DFT results

compound & space group & case & theory & Bader charge of Li in the lowest-energy configuration [e] & Li magnetic moment in the lowest-energy configuration [Bohr magnetons] & relaxation volume in the lowest-energy state [Å3] & d$_{min}$(Li-Au) in the lowest-energy configuration [angstrom] & d$_{min}$(Li-Al) in the lowest-energy configuration [angstrom] \\
\hline
cubic AuAl$_2$ (purple plague) & #225 & vacancy-mediated Li diffusion, Al-site substitutional–vacancy pair, vacancy also on the Al site & r²SCAN & 0.86 & 0 & -2.2 & 2.64 & 2.98 \\